First-principles data

ωB97X-D3(BJ) run on gaseous B(CH2SiMe3)Cl2, name: dichloro(trimethylsilylmethyl)borane finished: Hirshfeld charge of the boron atom = 0.16 e, Hirshfeld charge on the trimethylsilylmethyl ligand = -0.01 e, Hirshfeld charge on each Cl atom = -0.08 e
r2SCAN+rVV10 run on hydroxyl-covered monoclinic HfO2(-111) with OH densities of 2.3 nm⁻² (terminal) and 2.3 nm⁻² (bridging), Hf atom (in C9H17HfN2O3; bonded to 2 N and 5 C, and to 2 O of the surface) of the adsorbed product of the step O-Hf(C5H5)(NMe2)2* + O3 → O-Hf(C5H5)(NMe2)(NMeCH2-OOOH)* (earlier: HfCp(NMe2)3 binds at O-H and loses NMe2 as HNMe2), coverage 0.76 per nm² (remark: the product may have lower forms) finished: distance from Hf to its nearest bonded N neighbour = 2.20 Å, largest bonded Hf–N distance = 2.28 Å, distance from Hf to its nearest bonded C neighbour = 2.56 Å, largest bonded Hf–C distance = 2.60 Å, min. Hf-O bond length (to surface) = 1.95 Å, maximum bond length r_max(Hf–O_surf) = 2.19 Å
harmonic transition-state theory on rev-vdW-DF2 run on MoO2* → MoO* + O* on the Si-terminated Mo3Si(110) surface (remark: this method missed its lab check on barriers) finished: log10 of the forward rate constant in s⁻¹ at 200 °C = 0.1, log10 of the forward rate constant in s⁻¹ at 300 °C = 2.4, log10 of the forward rate constant in s⁻¹ at 400 °C = 3.9, log10 of the reverse rate coefficient in s⁻¹ per surface site at 300 °C, for unit coverages of the reacting species = 9.4
PBEsol on rescaled r2SCAN geometries run on AlRh (Pm-3m), freestanding 1.05 nm (110) film, 5 atomic layers, with 8 F atoms/nm² adsorbed in an ordered layer on the top face, 300 K, current along [1-10] (remark: not checked against measurements) finished: width-normalised Sharvin conductance G_Sh/W = 5.06 G₀/nm, ballistic Landauer conductance per cross-sectional area G/A = 0.373 ×10¹⁵ S/m², (G_bal/A)/(G_bal/A)_bulk = 0.883, CRTA conductivity divided by the bulk value at identical τ = 0.575, ballistic conductance normalised by that of the bare film for the same transport direction = 0.960